Computed values

RuTlOCl4, sheet
functional: DFT-r2SCAN
work function: 6.87 eV

RhHg2 (P4/mmm), Zn substituting for Hg, 1 in 16
functional: r2SCAN+SOC
density of states within about 0.4 eV of the Fermi level: 0.384 states/eV per atom

Cs-K-Zn-Sn compound CsKZnSn (No. 11)
functional: DFT-HSE06
theoretical widest gap near the Fermi level: 0.578 eV
theoretical gap between filled and empty levels: 0.578 eV

Zr-Ir-In compound ZrIr2In (No. 139), (100) surface plane, 4.3 Å film
functional: r2SCAN+D3(BJ)-ATM
remark: doubtful
density of states within about 0.2 eV of the Fermi level: 0.648 states/eV per atom

Sc-Ir-Bi compound ScIrBi (No. 216), (110) surface plane, 6.8 Å film
functional: DFT (LDA)
work function: 4.01 eV

Rh-Ni compound RhNi3 (No. 59), (001) surface plane, 8.8 Å film
functional: DFT-HSE06
remark: doubtful: the run may have ended in a false, metastable or unconverged electronic or spin state
density of states within about 0.2 eV of the Fermi level: 0.274 states/eV per atom
spin polarisation near the Fermi level: -25.79 %
largest spin moment on one atom: 1.199 μB

AgInP2Se6 (P-31c), sheet, 2 layers
functional: rVV10
theoretical smallest direct gap: 0.668 eV

Mg2Cd5HgTe8 (Cm)
functional: DFT-r2SCAN
lattice constant a: 16.02 Å
lattice constant b: 9.240 Å
lattice constant c: 8.006 Å